compound; space group; system; method; result
monoclinic barium bismuth oxide; C2/m; temperature: 900, bands: hse06, carriers: holes, doping: 19; AMSET without the carriers' screening of phonons (r2SCAN's bands fitted to HSE06's, with spin-orbit coupling); "Seebeck coefficient with 10¹⁹ holes per cm³ at 900 K by AMSET 292 μV/K; peak power factor with holes at 900 K by AMSET 19.6 μW/(cm K²); peak power factor with holes at 900 K by AMSET along the best axis 20.6 μW/(cm K²); ratio of the best axis's peak power factor with holes at 900 K by AMSET to the worst axis's at that doping 1.1; peak figure of merit with holes at 900 K for an assumed lattice 1.03"
TlCu3In6GeSe13; R3; -; an optimally tuned hybrid with spin-orbit coupling; calculated band gap 1.62 eV